Computed values

[r²SCAN] MnPd14Sn (P4/mmm): resistivity times mean free path along worst axis = 11.7 ×10⁻¹⁶ Ω m², spin polarisation of current = 5 %
[r2SCAN+U] NaMn7O12 (Im-3, no. 204): reflectance (450 nm) = 20 %, reflectance (550 nm) = 17 %, reflectance (633 nm) = 20 %, reflectance (650 nm) = 20 %
[r2SCAN+rVV10] K3TlCl4 (I4/mmm, no. 139): mean Bader basin volume (K) = 21.4 Å³, mean Bader basin volume (Tl) = 32.2 Å³, mean Bader basin volume (Cl) = 37.5 Å³
[r²SCAN] WRu3 (I4/mmm, no. 139): wavelength (dip in reflectance) = 420 nm, reflectance (dip in reflectance) = 60 %
[r²SCAN] La3Ag2In (P4/mmm, no. 123): colour CIELAB (L*) = 79, colour CIELAB (a*) = -3, colour CIELAB (b*) = 4, colour CIELAB (C*) = 5
[r2SCAN shifted to the HSE06 gap] cupric molybdate (P-1, no. 2): refractive index at 589 nm (nearly perpendicular to the ac plane) = 2.07, refractive index at 589 nm (at 31° from a) = 2.25, refractive index at 589 nm (at 15° from c) = 2.31
[r²SCAN] La4CS3 (P2/c, no. 13): resistivity times mean free path along worst axis = 33.9 ×10⁻¹⁶ Ω m²
[r2SCAN+rVV10] In7Sn2Bi3 (P2/m, no. 10): electrons per atom (filled shells, In 5s) = 1.4, band centre from the Fermi level (filled shells, In 5s) = -4.59 eV, electrons per atom (filled shells, In 5p) = 1.7, band centre from the Fermi level (filled shells, In 5p) = -3.74 eV, electrons per atom (filled shells, Sn 5s) = 1.6, band centre from the Fermi level (filled shells, Sn 5s) = -6.68 eV
[r²SCAN] LaPtAu4 (R3m, no. 160): calculated band gap = 0.00 eV
[r²SCAN] MnPd6Zn3 (P21/m, no. 11): mean Bader basin volume (Mn) = 11.5 Å³, mean Bader basin volume (Pd) = 16.5 Å³, mean Bader basin volume (Zn) = 11.0 Å³
[r2SCAN+U] NaMnGeF5 (C2/c): formation energy = -2.59 eV/atom
[r2SCAN + SOC] KH2Cl3 (C2/c): valence spin splitting = 0.00 meV, valence spin splitting coefficient α = 0.00 eV Å, conduction spin splitting = 0.00 meV, conduction spin splitting coefficient α = 0.00 eV Å
[r²SCAN] Mg3Pt3In (R-3m, no. 166): mean Bader basin volume (Mg) = 6.0 Å³, mean Bader basin volume (Pt) = 30.0 Å³, mean Bader basin volume (In) = 18.8 Å³
[r²SCAN] Y2MgZrN (P4/mmm, no. 123): interband ε2 (0.5 eV) = 21, interband ε2 (0.75 eV) = 23, interband ε2 (1 eV) = 21, interband ε2 (1.25 eV) = 13, interband ε2 (1.5 eV) = 15, interband ε2 (2 eV) = 14
[r²SCAN] LaPdGe (P-6m2, no. 187): interband ε2 (3 eV) = 11, interband ε2 (5 eV) = 7.9
[r2SCAN+U shifted to the HSE06 gap] Co6OF11 (C2, no. 5): onset of direct absorption at 1 per μm = 2.84 eV, calculated onset above band gap = 0.21 eV, onset of direct absorption at 10 per μm = 2.88 eV, direct absorption at 589 nm = 0.00 per μm, efficiency of an ideal solar cell 0.5 μm thick by direct absorption = 5.5 %